Simulation summary

compound & system & theory & remark & result \\
\hline
B20 ReSi & structure optimized with r2SCAN & r2SCAN + SOC + Boltzmann transport with a constant mean free path & not checked against measurements & three-axis-averaged transverse orbital Δρ/ρ(0) at Bℓ = 100 T nm (ℓ the mean free path) 0.91 %; three-axis-averaged transverse orbital Δρ/ρ(0) at Bℓ = 1000 T nm (ℓ the mean free path) 32 %; ordinary (orbital) longitudinal magnetoresistance averaged over three axes at a field–mean-free-path product of 100 T nm 0.33 %; ordinary (orbital) longitudinal magnetoresistance averaged over three axes at a field–mean-free-path product of 1000 T nm 8.8 % \\
TaCl$_5$ + SiH$_2$Cl$_2$ → TaHCl$_4$ + SiHCl$_3$ ligand-exchange transition state in the gas phase & on the singlet surface & ωB97X-D3(BJ) & - & bond-breaking Ta···Cl distance 2.54 angstrom; Mayer bond order of the breaking Ta–Cl bond 0.53; bond-breaking Si···H distance 1.66 angstrom; Mayer bond order of the breaking Si–H bond 0.45; incipient Ta–H bond distance 1.87 angstrom; Mayer's bond order for the nascent tantalum-hydrogen bond 0.45 \\